Gd3AlTa12O36 in Cm was studied in DFT (r2SCAN), where its mass per unit volume equals 8.27 g/cc, its energy above the lowest-energy combination of other phases equals 52 meV/atom and its cohesive energy of the solid equals 7.31 eV per atom.
RuIn8Si7O28 in #8 was studied in B3LYP, where its mass per unit volume equals 5.03 g/cc and its energy above the lowest-energy combination of other phases equals 39 meV/atom.
Al3Pu in #221 was studied in DFT (r2SCAN), where its mass per unit volume equals 7.00 g/cc, its energy above the lowest-energy combination of other phases equals 20 meV/atom, its cohesive energy of the solid equals 3.87 eV per atom and its electronic DOS g(E_F) equals 0.80 per eV per atom. Experimentally, it has a density of 6.862 g/cm³ (cubic, form stable above 1483 K, X-ray density).
Ti16CrFe12Ca3O48 in #1 was studied in r²SCAN+U, where its mass per unit volume equals 4.71 g/cc and its energy above the lowest-energy combination of other phases equals 58 meV/atom.
PtFe7N2 in #225 was studied in DFT (r2SCAN), where its mass per unit volume equals 9.14 g/cc, its energy above the lowest-energy combination of other phases equals 11 meV/atom, its cohesive energy of the solid equals 4.94 eV per atom and its electronic DOS g(E_F) equals 0.38 per eV per atom.
post-perovskite calcium iridate was studied in DFT (r2SCAN), where its mass per unit volume equals 8.24 g/cc, its energy above the lowest-energy combination of other phases equals -2 meV/atom, its cohesive energy of the solid equals 5.45 eV per atom and its electronic DOS g(E_F) equals 0.24 per eV per atom.
GaLa3Se6 in #36 was studied in DFT (r2SCAN), where its mass per unit volume equals 5.37 g/cc, its energy above the lowest-energy combination of other phases equals 2 meV/atom and its cohesive energy of the solid equals 4.92 eV per atom.
Within DFT (r2SCAN), Ga8ZrC7 in #166 is found to have a mass per unit volume of 6.16 g/cc, an energy above the lowest-energy combination of other phases of 389 meV/atom, a cohesive energy of the solid of 4.85 eV per atom and an electronic DOS g(E_F) of 0.05 per eV per atom.
In3GaO6 in Ia-3 was studied in DFT (r2SCAN), where its mass per unit volume equals 6.91 g/cc, its energy above the lowest-energy combination of other phases equals 39 meV/atom and its cohesive energy of the solid equals 4.58 eV per atom.
Within DFT (PBEsol), GaNiHf4 in #124 is found to have a mass per unit volume of 12.77 g/cc, an energy above the lowest-energy combination of other phases of 20 meV/atom and an electronic DOS g(E_F) of 1.19 per eV per atom.
NbTiC in #156 (spin-paired calculation) was studied in DFT (r2SCAN), where its mass per unit volume equals 6.25 g/cc, its cohesive energy of the solid equals 6.87 eV per atom and its electronic DOS g(E_F) equals 1.089 per eV per atom.
Within r²SCAN+rVV10, NiGa3N20O56 in #1 is found to have a mass per unit volume of 2.47 g/cc, an energy above the lowest-energy combination of other phases of 10 meV/atom and a cohesive energy of the solid of 3.79 eV per atom.
Bi3Pt2Sb in #4 was studied in r²SCAN+rVV10, where its mass per unit volume equals 12.74 g/cc, its energy above the lowest-energy combination of other phases equals 13 meV/atom, its cohesive energy of the solid equals 4.11 eV per atom and its electronic DOS g(E_F) equals 0.23 per eV per atom.
Within DFT (r2SCAN), NiSi (nickel monosilicide) in #59 is found to have a mass per unit volume of 6.37 g/cc, an energy above the lowest-energy combination of other phases of 61 meV/atom, a cohesive energy of the solid of 5.07 eV per atom and an electronic DOS g(E_F) of 0.25 per eV per atom. In the lab, NiSi (Pnma) shows a density of 5.93 g/cm³.
Within DFT (r2SCAN), GdCoGa2 in Cmmm is found to have a mass per unit volume of 8.10 g/cc, an energy above the lowest-energy combination of other phases of 49 meV/atom, a cohesive energy of the solid of 4.11 eV per atom and an electronic DOS g(E_F) of 0.56 per eV per atom.
Within DFT (PBEsol), Ti5Te in #12 is found to have a mass per unit volume of 5.92 g/cc, an energy above the lowest-energy combination of other phases of 43 meV/atom and an electronic DOS g(E_F) of 1.18 per eV per atom.